[r2SCAN+rVV10] hydroxylated monoclinic HfO2(-111), with 2.3 terminal OH and 2.3 bridging OH per nm², gain peak (mostly the bend of CH bonded to two C and Hf; the 3rd highest in wavenumber of 4 such) in the infrared difference spectrum (after less before, reacting groups only, field normal to the surface, 20 cm-1 line width) of the step O-H* + HfCp2Cl2 → O-Hf(C5H5)2Cl* + HCl, 1.3 nm² cell (remark: such values missed their lab check in r2SCAN+rVV10; other bonds also changed, which the equation doesn't show; the product may have lower forms): band position (harmonic approximation) = 1089 cm⁻¹
[r2SCAN+rVV10] (101) surface of α-cristobalite SiO2 with 4.9 Q³ silanols/nm², loss peak (mostly the O-C stretch of CH3 bonded to O) in the infrared difference spectrum (after less before, reacting groups only, field normal to the surface, 20 cm-1 line width) of the step O-Hf(OMe)3* + H2O → O-Hf(OH)(OMe)2* + MeOH (earlier: Hf(OMe)4 monomer binds at O-H and loses OMe as MeOH), cell covering 1.6 square nanometres (remark: such values missed their lab check in r2SCAN+rVV10; the product may have lower forms): band position (harmonic approximation) = 1200 cm⁻¹
[GGA-PBEsol] bare Mo(110) surface, band of the bend of CH bonded to two C and Mo (mixed with the C-C stretch of CH bonded to two C and Mo; the higher in wavenumber of 2 such; one mode per cell) at the reacting site after the step RuCp2 → Ru(C5H5)* + C5H5*, cell covering 1.1 square nanometres (remark: such values missed their lab check in r2SCAN+rVV10; the product may have lower forms): band position (harmonic approximation) = 1302 cm⁻¹
[rev-vdW-DF2] clean GaN(10-10) slab, band of the rock of CH3 bonded to Si (mixed with the antisymmetric Si-C stretch of CH3 bonded to Si; the 2nd highest in wavenumber of 3 such; one mode per cell) at the reacting site after the step SiMe3(NMe2) → SiMe3* + NMe2*, cell covering 1.0 square nanometres (remark: the product may have lower forms): band position (harmonic approximation) = 763 cm⁻¹
[GGA-PBEsol] amorphous InGaZnO4 with 6.9 OH per nm², band of the O-H stretch of OH bonded to Ga (one mode per cell) at the reacting site before the step O-H* + HfCl4 → O-HfCl3* + HCl, 1.2 nm² cell (remark: such values missed their lab check in r2SCAN+rVV10; one small patch, and a learned potential made the glass): band position (harmonic approximation) = 3717 cm⁻¹
[GGA-PBEsol] Si(110) surface with all other sites capped by H, band of the umbrella of GeH3 bonded to Si (mixed with the umbrella of GeH3 bonded to Ge; one mode per cell) at the reacting site after the step Ge2H6(g) → GeH3* + GeH3* (at two bonded surface atoms (bare Si and bare Ge)), cell covering 1.3 square nanometres (remark: the product may have lower forms): band position (harmonic approximation) = 746 cm⁻¹
[GGA-PBEsol] β-Si3N4(0001) with 6.0 NH2 and 6.0 NH per nm², band of the N-H stretch of weakly hydrogen-bonded NH bonded to two Si (one mode per cell) at the reacting site after the step Ru(dmbd)(CO)3 → Ru(dmbd)(CO)2* + CO (dmbd = 2,3-dimethylbutadiene), 1.5 nm² cell (remark: such values missed their lab check in r2SCAN+rVV10; the product may have lower forms): band position (harmonic approximation) = 3315 cm⁻¹
[r²SCAN] 4H-CSi (P63mc, No. 186), Si on the C site paired with a Sc-for-Si substitution (Si_C–Sc_Si), 4H polytype, charge +3, Cs symmetry, local vibrational mode: the 3rd highest of 3, mostly of atoms other than the defect's Si, in a phonon gap (remark: its lab check passed, but had no case like this): harmonic wavenumber ν̃ = 645 cm⁻¹